DFT results

RPBE predicts that the (013) surface plane of LiCu5Pt6O12 (P2/m) (slab: large) has an adsorption energy of H2O by RPBE of -0.86 eV, an adsorption energy of NH3 by RPBE of -1.57 eV and an adsorption energy of H2O less that of NH3 by RPBE of 0.71 eV.
RPBE predicts that the (0001) surface plane of CsTi2TaS6 (P63/mcm) has an adsorption energy of H2O by RPBE of -0.55 eV.
RPBE gives the (001) surface plane of W7ReSi4 (P4/mmm) (slab: large) an adsorption energy of H2O by RPBE of -0.25 eV, an adsorption energy of NH3 by RPBE of -0.76 eV and an adsorption energy of H2O less that of NH3 by RPBE of 0.51 eV.
RPBE gives the (110) surface plane of dinickel nitride (P4/mmm) (slab: large) an adsorption energy of H2O by RPBE of -0.18 eV, an adsorption energy of NH3 by RPBE of -0.53 eV and an adsorption energy of H2O less that of NH3 by RPBE of 0.35 eV.
RPBE gives the (0001) surface of Ti3Si2N6 (R-3m) an adsorption energy of H2O by RPBE of -0.07 eV.
RPBE gives the (130) surface of BaLa2O4 (Cmcm) an adsorption energy of H2O by RPBE of -0.70 eV.